{"formula": "bare W(110)", "case": "WCl5 adsorbed on a full inhibitor layer of (dimethylamino)trimethylsilane (bound by SiMe3(NMe2) → SiC5H14N* + ½ H2; 2.0 per nm²), less one molecule per cell,, 1.48 nm² cell, gas at 10 Pa", "xc": "transition-state theory on r2SCAN+rVV10", "remark": "not checked against measurements; with estimated vibrations", "log10 of the equilibrium fractional coverage by the intact molecule at 400 °C, ignoring reactions": 0.0}
{"formula": "amorphous InGaZnO4 with a low mass density of 5.53 g cm⁻³", "case": "In atom (neighbours O at 2.06, 2.10 and 2.16 Å; nearest metal In at 3.28 Å; 2.38 Å from the defect) with the most spin in its sphere at an O vacancy (charge +1; the missing O was bonded to 3 In and 1 Ga; nearest metals Ga at 2.2 Å, In at 2.3 Å, In at 2.4 Å, In at 2.8 Å and In at 3.0 Å)", "xc": "DFT (r2SCAN)", "remark": "not checked against measurements; a learned potential made the glass; this method's Ga and In couplings were 30 to 70% too small in two measured radicals; the isotropic part lacks core polarization; this form is never the stable one in HSE06", "a_iso(¹¹⁵In) [MHz]": 5171, "principal value of A(¹¹⁵In) with the smallest magnitude [MHz]": 5068, "intermediate-magnitude principal value of the ¹¹⁵In hyperfine tensor [MHz]": 5073, "largest-magnitude eigenvalue of the In-115 hyperfine matrix [MHz]": 5371}
{"formula": "OsAl", "sg": "Pm-3m", "case": "r2SCAN structure", "xc": "HSE06 + Boltzmann transport with a constant relaxation time", "remark": "the same calculation in r2SCAN missed its lab check on Hall coefficients for a constant mean free path", "low-field ordinary Hall constant at 295 K (positive if hole-like) [×10⁻¹⁰ m³/C]": 1.53}
{"formula": "interstitial C near the interface of SiO2 on the polar faces of 4H-SiC", "case": "6.1 Å into the 4H-SiC from interface 2, the C face, (000-1), of 4H-SiC against SiO2, bonded to 1 C + 2 Si at charge +2, bonded to 4 Si at charge -2", "xc": "HISS", "remark": "one site in one model; a lower state of another sort isn't counted; the defect moves or rebonds away from this site; the same calculation in HSE06 missed its lab check", "effective electron correlation energy, U_eff, of the defect in charge state 0 [eV]": 1.37, "effective electron correlation energy, U_eff, of the defect in charge state -1 [eV]": 0.09}
{"formula": "Si-terminated C49-TiSi2(021) slab (cell edges a < c < b) with adsorbed CCHCHC", "xc": "r2SCAN+rVV10//rev-vdW-DF2", "remark": "the same calculation in rev-vdW-DF2 missed its lab check", "formation energy relative to CH4(g) and H2(g) [eV]": 5.29}
{"formula": "In-Zn-O in the amorphous phase (In:Zn at. ratio 1:3)", "case": "O atom (neighbours In at 2.05 Å (which has 4 O), Zn at 2.12 Å (4 O), Zn at 2.14 Å (5 O), Zn at 2.19 Å (5 O); 2.74 Å from the defect) at an O vacancy (charge 0; the missing O was bonded to 1 In and 3 Zn; nearest metals In at 1.7 Å, Zn at 1.8 Å, Zn at 1.9 Å, Zn at 2.3 Å and Zn at 3.4 Å)", "xc": "r2SCAN with a full core hole", "remark": "such values missed their lab check; a learned potential made the glass", "O K-edge NEXAFS onset shift referenced to the same atom without the defect [eV]": -0.39, "change in oxygen K-edge X-ray absorption centroid energy from that of the same atom without the defect [eV]": -0.18}
{"formula": "reaction CoCp(CO)* → Co(Cp)* + CO* on Co/Si-terminated CoSi(100)", "xc": "rev-vdW-DF2", "remark": "this method missed its lab check", "forward barrier E_a,fwd, referenced to the adsorbed reactant [eV]": 0.20}
{"formula": "gaseous SnF2I", "case": "name: difluoroiodotin", "xc": "CCSD(T)//ωB97X-D3(BJ)", "remark": "not checked against measurements; probably a little low, as the bonds to iodine come out too short", "vertical electron affinity [eV]": 3.37, "anion vertical electron detachment energy (VEDE) [eV]": 4.30}
{"formula": "amorphous In-Ga-Zn-O (In:Ga:Zn = 4:2:3)", "case": "In atom (bonded to 5 O; 3.82 Å from the defect) at an O vacancy holding one H (charge -1; as H on metal; the missing O was bonded to 2 In and 2 Zn; nearest metals Zn at 1.8 Å, Zn at 1.9 Å, In at 2.1 Å, In at 2.5 Å and Zn at 3.6 Å)", "xc": "DFT (r2SCAN)", "remark": "such values missed their lab check, which had only other elements; a learned potential made the glass; it may ionize in a larger cell; metals trap two of the electrons, and in HSE06 such forms are almost never as stable as charge +1", "¹¹⁵In quadrupole coupling C_Q (eQV_zz/h) [MHz]": 221, "η_Q": 0.45}
{"formula": "isolated slab with 6 metal-atom layers built from bulk P21/c Hf0.5Zr0.5O2 in the (100) orientation", "case": "Hf/Zr in alternate layers, double-sided adsorption, 1 HCl per side, cell area 27 Å²", "xc": "r2SCAN+rVV10", "remark": "not checked against measurements", "surface formation energy (mean of both faces, relative to the crystal and free HCl at 0 K) [J/m^2]": 0.82, "E − E_ref (ref.: bulk monoclinic P21/c with isolated HCl at 0 K) [meV per cation]": 233.5, "energy of adsorption on the initially bare film, per HCl (negative when energetically favoured) [eV]": -2.134}
{"formula": "rhodium", "sg": "Fm-3m", "case": "unsupported 1.1-nm-thick nanosheet with (111) faces, made, slab of 5 atomic layers, ordered O adlayer (8 atoms/nm²) on the top surface, 300 K, transport along [1-21]", "xc": "PBEsol on rescaled r2SCAN geometries", "remark": "not checked against measurements; functionals differ widely on its moments", "ballistic conductance per unit width at E − E_F = -0.2 eV [G₀/nm]": 22.2, "ballistic conductance per unit width at E − E_F = -0.1 eV [G₀/nm]": 23.7, "ballistic conductance per unit width at E − E_F = +0.1 eV [G₀/nm]": 21.1, "ballistic conductance per unit width at E − E_F = +0.2 eV [G₀/nm]": 20.9}
{"formula": "In-Ga-O in the amorphous phase (In:Ga at. ratio 1:1)", "case": "Ga atom (with a share of the trapped electrons; neighbours O at 1.86, 1.88, 1.98 and 2.05 Å; nearest metal In at 2.70 Å; 3.07 Å from the defect) at an O vacancy holding one H (charge -1; as H on metal; the missing O was bonded to 4 In; nearest metals In at 2.1 Å, In at 2.3 Å, In at 2.3 Å, In at 2.6 Å and Ga at 3.1 Å)", "xc": "r2SCAN ΔSCF", "remark": "not checked against measurements; a learned potential made the glass; it may ionize in a larger cell; metals trap two of the electrons, and in HSE06 such forms are almost never as stable as charge +1; without the cell's charged background, about 0.2 eV higher per unit of positive charge", "Ga 2p core-level binding energy shift relative to the Ga average in the defect-free film [eV]": -0.46}